Calculated properties

Within PBE0-D3(BJ) on r2SCAN+rVV10 geometries, the reaction B-O + HBr → B-Br + H-O of one molecule with one B-O bond in BPSG (Si28B6P4O75 model, Si:B:P = 14:3:2) (for the bond with the lowest-lying transition state identified) (remark: barely checked against measurements; the glass is a bond-switching model; probably about 0.2 eV too low, to judge by coupled cluster on molecules; the attacked bond doesn't fully break) is found to have a barrier height from the molecule's lowest-energy configuration adjacent to the bond of 1.10 eV.

The reaction N-H* + Zr(NMe2)4 → N-Zr(NMe2)3* + HNMe2 (first ligand exchange) on TiN(111) surface with every next-layer N site occupied by NH (0.93 nm² supercell) was studied in r2SCAN+rVV10 (remark: this method missed its lab check on barriers; a higher saddle may lie on the way; crowded by its periodic images), where its activation barrier relative to the adsorbed state equals 0.45 eV, its apparent barrier referenced to separated reactants equals -0.53 eV, its backward barrier from the adsorbed products equals 0.71 eV and its max(Ej − Ei) over all states i and later states j of the reaction path, including the desorbed state equals 0.45 eV.

Within ωB97M-V//r2SCAN+rVV10, the reaction O-Cu(dmap)* + N2H4 → O-Cu(NHNH2)* + Hdmap (co-reactant's ligand exchange; following O-H* + Cu(dmap)2 → O-Cu(dmap)* + Hdmap; the grafted Cu is bonded to one O and one OH of the surface; dmap = 1-dimethylamino-2-propoxo) on α-cristobalite SiO2(101) with 4.9 single Si-OH groups per nm² (1.63 nm² supercell) (remark: r2SCAN+rVV10 missed its lab check on barriers; a lower path may exist; the reference surface relaxed to a lower form) is found to have an activation barrier relative to the adsorbed state of 1.52 eV, an apparent barrier referenced to separated reactants of 0.60 eV, a backward barrier from the adsorbed products of 0.36 eV and a max(Ej − Ei) over all states i and later states j of the reaction path, including the desorbed state of 2.09 eV.

Within HSE06-D3(BJ)//r2SCAN+rVV10, the etch step (*N)SiF3 + Cl(g) → *N• + SiClF3(g) (Cl• breaking the last Si-N back bond, from the Si side; once the site has reacted with 2 HF) on β-Si3N4(0001) with 6.0 F and 6.0 NH per nm² (1.50 nm² cell) (remark: this method missed its lab check on barriers; semilocal DFT tends to lower or remove radicals' barriers) is found to have an activation barrier relative to the adsorbed state of 0.74 eV and a backward barrier from the adsorbed product state of 0.49 eV.

Within HSE06-D3(BJ)//r2SCAN+rVV10, the reaction B(C2H5)3(g) + NH2* → NH(B(C2H5)2)* + C2H6(g) (exchange with a surface group; the two bonds swap partners) at a surface In atom on otherwise hydrogen-covered InN(0001) surface (θ_H = 0.75 ML, neighbouring In site occupied by H, cell area 1.30 nm²) (remark: not checked against measurements; the surface rearranged as it relaxed) is found to have a ΔE‡ (from an intermediate) of 1.43 eV, an apparent barrier referenced to separated reactants of -0.53 eV and a backward barrier from the adsorbed products of 0.89 eV.

The reaction CH4(g) + H* → CH3* + H2(g) (exchange with a surface group; the two bonds swap partners) at a surface Si atom on H-covered 4H-SiC(11-20) (1.07 nm² cell) was studied in r2SCAN+rVV10 (remark: not checked against measurements), where its energy barrier relative to the adsorbed reactants equals 3.48 eV, its E(TS) − E(separated reactants) equals 3.36 eV, its backward activation energy from the adsorbed product complex equals 3.10 eV and its overall barrier Eb (biggest climb from any state to a downstream state, up to and including desorption) equals 3.48 eV.

Within ωB97M-V//r2SCAN+rVV10, the reaction O-InCl2* + H2O → O-InCl(OH)* + HCl (co-reactant's ligand exchange; following O-H* + InCl3 → O-InCl2* + HCl; the grafted In is bonded to one O and one OH of the surface) on bixbyite In2O3(111) with a bridging hydroxyl coverage of 3.4 OH/nm² (1.78 nm² supercell) (remark: r2SCAN+rVV10 missed its lab check on barriers; a higher saddle may lie on the way; the saddle may be that of another motion) is found to have an activation barrier relative to the adsorbed state of 1.69 eV, an apparent barrier referenced to separated reactants of 0.64 eV, a barrier for the back reaction out of an intermediate of 0.13 eV and a max(Ej − Ei) over all states i and later states j of the reaction path, including the desorbed state of 1.94 eV.

Within ωB97M-V//r2SCAN+rVV10, the reaction O-H* + O-Zr(OH)3* → (O)2Zr(OH)2* + H2O (condensation; following O-H* + ZrCl4 → O-ZrCl3* + HCl and then O-ZrCl3* + H2O → O-ZrCl2(OH)* + HCl and then O-ZrCl2(OH)* + H2O → O-ZrCl(OH)2* + HCl and then O-ZrCl(OH)2* + H2O → O-Zr(OH)3* + HCl; the grafted Zr is bonded to two O and one OH of the surface) on m-HfO2(-111) surface with mixed hydroxylation, 2.3 bridging and 2.3 terminal OH per nm² (1.31 nm² supercell) (remark: not checked against measurements) is found to have an energy barrier of 1.07 eV, a backward barrier from the adsorbed products of 0.16 eV and a max(Ej − Ei) over all states i and later states j of the reaction path, including the desorbed state of 2.20 eV.

The reaction O-InEt2* + H2O → O-InEt(OH)* + C2H6 (co-reactant's ligand exchange; following O-H* + InEt3 → O-InEt2* + C2H6; the grafted In is bonded to one O and one OH of the surface) on hydroxylated rutile SnO2(110), with 4.7 terminal OH and 4.7 bridging OH per nm² (1.29 nm² cell) was studied in RPBE//r2SCAN+rVV10 (remark: r2SCAN+rVV10 missed its lab check on barriers; a higher saddle may lie on the way; sensitive to the slab's thickness), where its activation barrier relative to the adsorbed state equals 1.13 eV, its apparent barrier referenced to separated reactants equals 0.74 eV and its barrier for the back reaction out of an intermediate equals 1.92 eV.

The etch step (*Si)2(*SiH)Si(NH2) + HBr(g) → (*Si)2(*SiH)SiBr + NH3(g) (HBr replacing NH2) on Si(100)-(2×1), with one NH2 and one H on each dimer, and every NH2 on the same side of the row (1.18 nm² cell) was studied in HSE06-D3(BJ)//r2SCAN+rVV10 (remark: r2SCAN+rVV10 missed its lab check on barriers; a higher saddle may lie on the way; a lower path may exist; the saddle covers only a later part of the step), where its activation barrier relative to the adsorbed reactants equals 0.50 eV and its ΔE‡ measured from the separated reactants equals -0.63 eV.

Within HSE06-D3(BJ)//r2SCAN+rVV10, the reaction SiH4(g) → SiH3* + H* (dissociative adsorption) at two atoms of one trimer (bare As and bare As) on clean InAs(111)B-2×2 (1.92 nm² cell) (remark: r2SCAN+rVV10 missed its lab check on barriers) is found to have an activation barrier relative to the adsorbed state of 1.99 eV, an apparent barrier referenced to separated reactants of 1.56 eV and an overall energy barrier (largest rise from any state to a later one) of 1.99 eV.

Within rev-vdW-DF2//r2SCAN+rVV10, the reaction CH3* → CH2* + H* (decomposition of an adsorbed fragment; the group's H moves to a surface Ge atom that is three or more bonds from its site) at the two atoms of one dimer (Ge-CH3 and Ge-H) on otherwise clean Ge(001)-2×1 (2.56 nm² cell) (remark: r2SCAN+rVV10 missed its lab check on barriers; a lower path may exist; may be too high, as neighbouring dimers tilt alike at a saddle) is found to have an energy barrier of 2.75 eV.

Within rev-vdW-DF2//r2SCAN+rVV10, the reaction OH* + N2H4 → NHNH2* + H2O (surface group's replacement) on hydroxylated wurtzite ZnO(0001) (5.6 bridging OH nm⁻²) (1.08 nm² supercell) (remark: not checked against measurements; a more strongly bound state lies off this path; the polar slab has an unscreened field; the product isn't quite the equation's) is found to have an activation barrier relative to the adsorbed state of 0.19 eV and a max(Ej − Ei) over all states i and later states j of the reaction path, including the desorbed state of 1.13 eV.

Within RPBE//r2SCAN+rVV10, the reaction WF6 → WF5* + F* (dissociative adsorption) on clean Ir(111) (1.02 nm² supercell) (remark: r2SCAN+rVV10 missed its lab check on barriers; the saddle may be that of another motion) is found to have an activation barrier relative to the adsorbed state of 1.43 eV, an apparent barrier referenced to separated reactants of 1.77 eV, an activation energy of the reverse reaction of 0.04 eV and an overall energy barrier (largest rise from any state to a later one) of 1.77 eV.

The reaction O-H* + O-Ti(OH)3* → (O)2Ti(OH)2* + H2O (condensation; following O-H* + TiCl4 → O-TiCl3* + HCl and then O-TiCl3* + H2O → O-TiCl2(OH)* + HCl and then O-TiCl2(OH)* + H2O → O-TiCl(OH)2* + HCl and then O-TiCl(OH)2* + H2O → O-Ti(OH)3* + HCl; the grafted Ti is bonded to one O and two OH of the surface) on hydroxylated α-Al2O3(0001), with 15.3 bridging OH per nm² (1.37 nm² cell) was studied in RPBE//r2SCAN+rVV10 (remark: not checked against measurements), where its energy barrier equals 0.61 eV, its backward activation energy from the adsorbed product complex equals 0.44 eV and its overall barrier Eb (biggest climb from any state to a downstream state, up to and including desorption) equals 0.61 eV.

The reaction S-S + H2 → S-H + H-S of one molecule with one S-S bond in amorphous GeS2 (mean over 2 typical bonds) was studied in r2SCAN on r2SCAN+rVV10 geometries (remark: barely checked against measurements; a learned potential made the glass; probably about 0.2 eV too low, to judge by coupled cluster on molecules; many such bonds gave no path), where its barrier height from the molecule's lowest-energy configuration adjacent to the bond equals 2.02 eV.

Within ωB97M-V//r2SCAN+rVV10, the reaction PH2C(CH3)3(g) → PHC(CH3)3* + H* (dissociative adsorption; PHC(CH3)3 goes to the As atom and H to the Ga atom) at two top atoms that face each other across a trough (bare Ga and bare As) on clean (110) face of GaAs (1.35 nm² supercell) (remark: r2SCAN+rVV10 missed its lab check on barriers; a higher saddle may lie on the way) is found to have an activation barrier relative to the adsorbed state of 1.54 eV, an apparent barrier referenced to separated reactants of 0.32 eV and an activation energy of the reverse reaction of 0.60 eV.

Within r2SCAN+rVV10, the etch step *In + *PH2 + HF(g) → *In-F + PH3(g) (HF turning PH2 into PH3; once the site has reacted with 2 HF) on bare (110) surface of InP (cell area 1.47 nm²) (remark: not checked against measurements; a higher saddle may lie on the way; the saddle covers only a later part of the step) is found to have an activation barrier relative to the adsorbed reactants of 0.46 eV and a ΔE‡ measured from the separated reactants of -0.21 eV.

Within RPBE//r2SCAN+rVV10, the etch step (*Si)GeF3 + HF(g) → *SiH + GeF4(g) (HF breaking the last Ge-Si back bond; once the site has reacted with 2 F2) on F-terminated Si0.5Ge0.5(100)-(2×1) with one F per dimer atom (at the Ge that starts bonded to F at 1.70, F at 1.76, F at 1.76, F at 2.27 and Si at 2.37 Å, whose 2.37 Å bond breaks, 1.22 nm² cell) (remark: r2SCAN+rVV10 missed its lab check on barriers; one random arrangement of the alloy) is found to have an activation barrier relative to the adsorbed reactants of 1.97 eV, a ΔE‡ measured from the separated reactants of 2.06 eV and a max(E_later − E_earlier) over all pairs of states on the reaction pathway, desorption included of 2.06 eV.

Within r2SCAN+rVV10, the ligand transfer F* + CCl4 → Cl* + CFCl3, which hands Cl to a top Hf atom (originally bonded to 6 F) on HfF4(100) (1.52 nm² supercell) (remark: this method missed its lab check on barriers) is found to have an activation barrier relative to the adsorbed state of 0.30 eV, an energy of the TS referenced to the separated reactants of -0.18 eV and an Ea,reverse relative to an intermediate of 0.29 eV.

The ligand transfer F* + SiHCl(CH3)2 → Cl* + SiHF(CH3)2, which hands Cl to a top Zr atom (originally bonded to 6 F) on amorphous ZrF4 (1.39 nm² supercell) was studied in r2SCAN+rVV10 (remark: this method missed its lab check on barriers; one site of one small amorphous model), where its activation barrier relative to the adsorbed state equals 0.74 eV, its energy of the TS referenced to the separated reactants equals 0.01 eV, its backward barrier from the adsorbed product state equals 0.89 eV and its largest cumulative energy rise from any state to a later one on the reaction and desorption pathway equals 0.75 eV.

The ligand transfer F* + HCl → Cl* + HF, which hands Cl to a top Pb atom (originally bonded to 7 F) on β-PbF2(111) (1.35 nm² cell) was studied in ωB97M-V//r2SCAN+rVV10 (remark: r2SCAN+rVV10 missed its lab check on barriers; a higher saddle may lie on the way; may include a rearrangement of the surface; no saddle was found; other bonds change too), where its ΔE‡ relative to the initial state equals 0.66 eV.

Within RPBE//r2SCAN+rVV10, the reaction Cl* + H* → HCl(g) (recombinative desorption) at two top atoms that face each other across a trough (Ga-Cl and P-H) on otherwise adsorbate-free GaP(110) (cell area 1.25 nm²) (remark: r2SCAN+rVV10 missed its lab check on barriers; the saddle may be that of another motion) is found to have an energy barrier of 0.87 eV, a backward activation energy from the adsorbed product complex of 0.03 eV and an overall barrier Eb (biggest climb from any state to a downstream state, up to and including desorption) of 0.87 eV.

The etch step *SbH + HBr(g) → Br (on 1 Ga) + *SbH-H (HBr splitting its H-Br bond; once the site has reacted with 1 HBr) on bare GaSb(110) (1.58 nm² cell) was studied in r2SCAN+rVV10 (remark: not checked against measurements; a barrierless path may exist), where its activation barrier relative to the adsorbed reactants equals 0.67 eV, its ΔE‡ measured from the separated reactants equals -0.08 eV and its reverse barrier height equals 0.57 eV.

The ligand transfer F* + CH3COCl → Cl* + CH3COF, which hands Cl to a top Ga atom (originally bonded to 3 F and 2 O) on fluorine-passivated β-Ga2O3(010) with 11.6 fluorine atoms per nm² (1.37 nm² supercell) was studied in RPBE//r2SCAN+rVV10 (remark: r2SCAN+rVV10 missed its lab check on barriers; a lower path may exist; the barrier may be largely the molecule's release from another site; the saddle covers only part of the step; the surface is metastable, as it has a lower form), where its activation barrier relative to the adsorbed state equals 0.31 eV and its energy of the TS referenced to the separated reactants equals 0.17 eV.

The reaction Si-O + NH3 → Si-NH2 + H-O of one molecule with one Si-O bond in amorphous SiOₓ with x = 1.5 (modelled as Si44O66) (at the bond with the lowest transition state found) was studied in PBE0-D3(BJ) on r2SCAN+rVV10 geometries (remark: barely checked against measurements; the glass is a bond-switching model; probably about 0.2 eV too low, to judge by coupled cluster on molecules), where its barrier height from the molecule's lowest-energy configuration adjacent to the bond equals 1.07 eV.

The etch step SF4(g) → F (on 1 Zn) + SF3 (on 1 S and 1 Zn) (SF4 breaking its S-F bond) on zb-ZnS(110), bare (1.22 nm² supercell) was studied in RPBE//r2SCAN+rVV10 (remark: not checked against measurements), where its activation barrier relative to the adsorbed state equals 1.31 eV, its energy of the TS referenced to the separated reactants equals 1.37 eV, its activation energy of the reverse reaction equals 0.71 eV and its overall barrier (largest rise from any state to a later one) equals 1.37 eV.

The reaction AlMe3 → AlMe2* + Me* (dissociative adsorption) on uncovered monoclinic WO3(001) (1.08 nm² supercell) was studied in rev-vdW-DF2//r2SCAN+rVV10 (remark: r2SCAN+rVV10 missed its lab check on barriers; charge probably enters the slab's conduction band, so it's sensitive to the k-mesh and method), where its activation barrier relative to the adsorbed state equals 0.69 eV and its overall energy barrier (largest rise from any state to a later one) equals 0.69 eV.

Within r2SCAN+rVV10, the etch step *TiF2 + *O + HF(g) + H2O(g) → *TiF2-F + *O-H + H2O(g), where F is shared with Ti (HF splitting its H-F bond over TiF2 and O, with H2O as the proton's relay) on fluorinated anatase TiO2(101), with 5.2 terminal F and 5.2 bridging F per nm² (1.16 nm² supercell) (remark: not checked against measurements; a higher saddle may lie on the way; the saddle covers only a later part of the step) is found to have an activation barrier relative to the adsorbed state of 0.66 eV, an energy of the TS referenced to the separated reactants of -0.31 eV and a largest cumulative energy rise from any state to a later one on the reaction and desorption pathway of 1.40 eV.

The etch step (*C)3CH + OH(g) → (*C)3C• + H2O(g) (OH• taking H) on diamond(111), with one H on each top C atom (0.88 nm² cell) was studied in r2SCAN+rVV10 (remark: this method missed its lab check on barriers; no saddle was found; semilocal DFT tends to lower or remove radicals' barriers), where its ΔE‡ relative to the initial state equals 0.00 eV and its largest cumulative energy rise from any state to a later one on the reaction and desorption pathway equals 0.34 eV.

Within RPBE//r2SCAN+rVV10, the reaction B(C2H5)3(g) → B(C2H5)2* + C2H5* (dissociative adsorption; B(C2H5)2 goes to the N atom and C2H5 to the Al atom) at two bonded surface atoms (bare Al and bare N) on clean AlN(11-20) (1.07 nm² cell) (remark: r2SCAN+rVV10 missed its lab check on barriers) is found to have an energy barrier relative to the adsorbed reactants of 0.22 eV, an E(TS) − E(separated reactants) of -0.02 eV and an activation barrier for the reverse reaction of 0.37 eV.

The reaction Zn(C2H5)2(g) + H* → ZnC2H5* + C2H6(g) (exchange with a surface group; the molecule's C atom bonds to the surface group's H atom, and the rest of the molecule stays on the surface) at a surface N atom on H-precovered GaN(000-1) (0.75 ML H coverage, 1.05 nm² surface cell) was studied in rev-vdW-DF2//r2SCAN+rVV10 (remark: not checked against measurements), where its activation barrier relative to the adsorbed state equals 1.03 eV, its apparent barrier referenced to separated reactants equals 0.07 eV, its backward barrier from the adsorbed products equals 1.04 eV and its max(Ej − Ei) over all states i and later states j of the reaction path, including the desorbed state equals 1.03 eV.